DFT results

Q: What does PBEsol give for cobalt (space group No. 194) (stretched along [2-1-10], otherwise unconstrained)?
A: The spacing of the Co-Co neighbours stretched most by the load at 0% strain in tension is 2.457 Å, the spacing of the Co-Co neighbours stretched most by the load at 1% strain in tension is 2.482 Å, the spacing of the Co-Co neighbours stretched most by the load at 2.5% strain in tension is 2.519 Å, the spacing of the Co-Co neighbours stretched most by the load at 5% strain in tension is 2.580 Å, the spacing of the Co-Co neighbours stretched most by the load at 6.2% strain in tension is 2.611 Å and the spacing of the Co-Co neighbours stretched most by the load at 7.5% strain in tension is 2.642 Å.